formula & space group & system & method & remark & A_iso(¹³C) [MHz] & dipolar ¹³C hyperfine coupling constant T (A∥ = a_iso + 2T) [MHz] \\
\hline
4H-silicon carbide & P6_3mc, #186 & Be-Sc pair (BeSi–ScSi), 4H polytype, charge -2, spin 1/2, on the hexagonal site of Si and the quasi-cubic site of Si, about Cs symmetry, nucleus: C with 3 Si at 1.87 to 1.88 Å, 1 Be at 1.92 Å and 1 Sc at 2.79 Å, 3.2 Å from the atom with the most spin & r2SCAN on HSE06 geometries & in a test radical the isotropic part was over 25% off the all-electron value & 6.03 & 2.62 \\